Calculated properties

r²SCAN+rVV10 shifted to the HSE06 gap predicts that BaAgSbSe<sub>3</sub> [C2/c] has a n<sub>∞</sub> of 2.82, a high-frequency relative permittivity of 7.95, a real part of the complex refractive index at 589 nm of 3.32, a zero-frequency electronic birefringence Δn(0) of 0.221, a birefringence Δn at 589 nm of 0.415 and a lowest photon energy with direct absorption coefficient α<sub>dir</sub> ≥ 1 μm⁻¹ of 1.81 eV. r²SCAN predicts that Ti<sub>3</sub>VIn<sub>2</sub>N<sub>2</sub> [P3m1] has a DOS(E<sub>F</sub>) of 0.46 per eV per atom.